Simulation summary

Formula  Symmetry  Method  Total magnetic moment per atom [μ_B/atom]
In3Zn3La3EuCa2  Imm2, #44  HSE12s  0.6
W2Cr3Fe  Amm2  MS1  0.4